Calculated properties

Crystal; Symmetry; System; Theory; Remark; Result
CaLaSe2 (calcium lanthanum selenide); I4_1/amd; Br dopant on a Se site, 1 out of 16; HSE06; doubtful: it includes the strain energy of another functional's geometry; substitution energy E_sub 1.4 eV
platinum(II) sulfide (PtS); P4_2/m; W dopant on a Pt site (site 3 of 3), 1 out of 16; DSH; -; "calculated energy gap between occupied and unoccupied states 0.319 eV; total spin moment per cell 4 μ_B; largest atomic spin magnetic moment 2.588 μ_B"
MgCd2Sn2Se5; R3m; (11-20) surface, 4.1 Å film; PBEsol; -; conduction band minimum below the vacuum level 3.5 eV
Y2Au4Zn5; Fmmm; neutral Au-on-Zn antisite (site 3 of 3), 33-atom cell; PBEsol; -; electronic DOS in a window of about ±0.4 eV centered on the Fermi energy 0.362 states/eV per atom